Cs2HgSnPo4 (I-42m) / r2SCAN+rVV10 / shear modulus G 8 GPa / Young's modulus E 21 GPa
Cu<sub>3</sub>PS<sub>4</sub> (#121) / r²SCAN / E<sub>f</sub> -0.36 eV/atom
BaH2BO3(OH) (P21) / r2SCAN+rVV10 / incompressibility 61 GPa
MnZn2 (Fd-3m), transition: Néel / PBE force theorem / Weiss constant θ from force-theorem J<sub>ij</sub> 244 K